Computed values

DFT-r2SCAN run on Rh4Pt3Cu (C2/m) finished: formation energy = -0.02 eV/atom
DFT-r2SCAN run on Ca3NiSi3 (C2/m) finished: CIE L* = 71, a* = 0.00, color parameter b* = -1, CIELAB chroma = 1